Calculations on tetragonal CdPbS2 (P-4m2) (in the unit cell of CdHgS2) with LDA yield a hole effective mass mh* harmonically averaged over directions of 0.606 mₑ.
With rVV10, we obtain for Cu (-2.4% equibiaxial strain in (001)) an in-plane ρ0 × λ (⊥ c) of 6.810 10⁻¹⁶ Ω m², a c-axis resistivity–mean free path product of 6.636 10⁻¹⁶ Ω m², a strain energy per atom of 6.531 meV per atom and a mean biaxial stress (tension positive) of -3.765 GPa.